Computed values

| formula | space group | method | remark | total Fermi surface area, summed over both spins [Å⁻²] | Fermi velocity averaged over the Fermi surface [×10⁵ m/s] | N(E_F) [states/(eV atom)] |
|---|---|---|---|---|---|---|
| β′-AgZn | Pm-3m, No. 221 | HSE06 | not checked against measurements | 37.4 | 17.1 | 0.212 |
| Cu1 Ga1 Zr1 | P6_3/mmc, No. 194 | LAK | not checked against measurements; the lattice has imaginary phonons at 295 K in one or more functionals | 28.4 | 4.61 | 0.736 |